| Crystal | Symmetry | Case | Functional | Remark | Result |
|---|---|---|---|---|---|
| VSiC2 | P63mc | -1.5% [1-100] uniaxial strain | vdW-DF-cx | - | DOS within ~0.2 eV of EF 0.493 states/eV per atom |
| hcp Ir | P63/mmc | P = 20 GPa | DFT (PBEsol) | - | DOS within ~0.2 eV of EF 1.052 states/eV per atom |
| MgAg2In | Fm-3m | -4.5% [111] uniaxial strain | PBE+D3 | doubtful: the k-mesh, or the interpolation on it, may be too coarse | DOS within ~0.2 eV of EF 0.208 states/eV per atom; avg. Fermi velocity vF 13.84 10⁵ m/s |
| ZrCu | Pm-3m | -1.5% biaxial strain in the (001) plane | TPSS | - | DOS within ~0.2 eV of EF 1.352 states/eV per atom; avg. Fermi velocity vF 3.020 10⁵ m/s |
| ReSSe | P63mc | P = 3 GPa | DFT-LDA | doubtful: the k-mesh, or the interpolation on it, may be too coarse | DOS within ~0.2 eV of EF 0.681 states/eV per atom |
| WRuO4 | Cmmm | +2.4% equibiaxial strain in (001) | DFT (PBEsol) | - | DOS within ~0.2 eV of EF 0.458 states/eV per atom |
| Hg2AsI | R3m | +1.6% equibiaxial strain in (0001) | r2SCAN+D3(BJ) | - | DOS within ~0.2 eV of EF 0.059 states/eV per atom |
| PbZnTe2 | R-3m | - | DFT-LDA | - | DOS within ~0.2 eV of EF 0.217 states/eV per atom; avg. Fermi velocity vF 6.120 10⁵ m/s |